Computed values

According to PBEsol, random vacancies on the C sublattice of tantalum carbide in Fm-3m, cubic (concentration 12% on the carbon sublattice, 5.8 per 100 sites overall) has a typical C–C nearest-neighbor distance of 3.11 Å, a typical separation of C from its nearest Ta neighbour of 2.18 Å and a typical Ta–Ta nearest-neighbor distance of 3.07 Å.
According to PBEsol, Ru_1 on Rh(110) (remark: the same calculation in r2SCAN+rVV10 missed its lab check on barriers; functionals disagree on its spin) has an Ea for hopping along the fast-diffusion direction of 0.539 eV, a surface migration energy by the hopping mechanism, second easiest direction of 1.778 eV and a surface exchange barrier of 0.709 eV.
According to r2SCAN + Landauer transport, the Σ5 (210)[001] symmetric tilt grain boundary in fluorite NiSi2 (remark: this method missed its lab check on pure metals' clean boundaries; a lower structure may exist) has an area-specific resistance of 4.18 fΩ m², a R̄ of 69.0 % and a Landauer conductance per unit area of 0.1651 ×10¹⁵ S/m².
According to r2SCAN, a free-standing 1.32 nm diameter [100] nanowire of Ta in Im-3m (25 atoms per repeat, 300 K, current along the wire) (remark: not checked against measurements; magnetic here, unlike the bulk, perhaps spuriously; functionals differ widely on its moments) has a ballistic conductance G with a rigid -0.2 eV shift of the Fermi level of 23.3 G₀, a ballistic conductance G with a rigid -0.1 eV shift of the Fermi level of 23.9 G₀, a ballistic conductance G with a rigid +0.1 eV shift of the Fermi level of 21.7 G₀ and a ballistic conductance G with a rigid +0.2 eV shift of the Fermi level of 20.5 G₀.